1. LiCuIn2Se4 in I-42m, Sn substituting for In, 1 in 8: rev-vdW-DF2 calculated gap between filled and empty levels 0.000 eV
2. Ga6PSb5 in P3m1: HSE06 calculated gap between filled and empty levels 0.079 eV
3. CuCoSnS4 in Imma, Sb-for-Co substitution, substitution level 1/4: GGA-PBEsol calculated gap between filled and empty levels 0.000 eV
4. Sc5In3N8 in R3m, Pb-for-In substitution (site 1 of 3), substitution level 1/9: HSE06 calculated gap between filled and empty levels 0.000 eV
5. InGaPSb in Cm, Pb-for-In substitution (next to 1 P and 3 Sb), substitution level 1/9: SCAN+rVV10 calculated gap between filled and empty levels 0.000 eV
6. wurtzite-stannite Cu2HgGeS4, Ga-for-Hg substitution, substitution level 1/4: GGA-PBEsol calculated gap between filled and empty levels 0.000 eV
7. Al8PAs3Sb4 in Pm, neutral Sb vacancy (site 4 of 4), 32-atom cell: r2SCAN+D4 calculated gap between filled and empty levels 0.000 eV
8. Sb4STe5 in Pm, Bi substituting for Te (site 5 of 5), 20% Bi: r2SCAN+D3(BJ) calculated gap between filled and empty levels 0.000 eV
9. Hf5RuZn4 in P4/mmm, Y substituting for Hf (site 3 of 3), 20% Y: r²SCAN calculated gap between filled and empty levels 0.000 eV
10. In6Ga12As3Bi2Sb13 in P3, dopants on mutually distant sites: HSE06 calculated gap between filled and empty levels 0.021 eV
11. tungstenite (WS2) in P6_3/mmc, Au-for-W substitution, substitution level 1/8: r2SCAN+D3(BJ) calculated gap between filled and empty levels 0.000 eV
12. tetragonal PbTiO3, Au-for-Ti substitution, substitution level 1/8: PBEsol+U calculated gap between filled and empty levels 0.000 eV
13. In3Ga3AlAs7 in Cm, Fe-for-Ga substitution (site 2 of 3), substitution level 1/9: GGA-PBEsol (remark: doubtful: the moment doesn't fit the electron count, so bands are partly filled on this k-mesh) calculated gap between filled and empty levels 0.000 eV
14. monoclinic LaVO4, In-for-vanadium substitution, substitution level 1/4: r²SCAN calculated gap between filled and empty levels 1.175 eV
15. GaAlSb2 in Pca21, Sn substituting for Ga, 1 in 8: GGA-PBEsol calculated gap between filled and empty levels 0.000 eV
16. Sb2AsSe2 in C2/m, P-for-Sb substitution (3-fold site), substitution level 1/12: LDA calculated gap between filled and empty levels 0.000 eV